Computed values

When rhombohedral Rh8Al5Ga3 in R3 is calculated with LDA (remark: doubtful: it includes the strain energy of another functional's geometry), the energy per atom referenced to the P1-ordered phase with 58% unlike pairs is -0.332 meV/atom.